Computed values

## surface-chlorinated monoclinic HfO2(-111) (Cl coverage: 9.2 atoms/nm²), ligand transfer Cl* + HBr → Br* + HCl, which hands Br to a top Hf atom (originally bonded to 4 O and 3 Cl), 1.31 nm² cell
HSE06-D3(BJ)//r²SCAN+rVV10 results
remark: not checked against measurements; a far lower form of the product probably exists; includes the strain of a crowded layer
E_rxn, isolated reactants to isolated products: -0.03 eV
ΔE from separated reactants to adsorbed products, prior to desorption: -0.31 eV
desorption energy of the volatile product: 0.28 eV

## alpha-Al2O3, Al-site Cr, charge +2, spin 1/2, about C1 symmetry, nucleus: O with 1 Cr at 1.68 Å and 3 Al at 1.99 to 2.23 Å, 1.68 Å from the atom with the most spin
r²SCAN on HSE06 geometries results
remark: in a test radical the isotropic part was over 25% off the all-electron value
¹⁷O isotropic hyperfine coupling constant: 12.1 MHz
anisotropic part b of the ¹⁷O hyperfine interaction (A∥ = a_iso + 2b): 5.83 MHz